compound  system  functional  remark  ground-state q_Bader(Hf) [e]
Ge(100)-(2×1), with one SH and one H on each dimer, and every SH on the same side of the row  Hf atom (in Cl3Hf; bonded to 3 Cl, and to 2 S of the surface) of the adsorbed product of the step S-H* + HfCl4 → S-HfCl3* + HCl, coverage 0.78 per nm²  r2SCAN on r2SCAN+rVV10 geometries  the product may have lower forms  2.26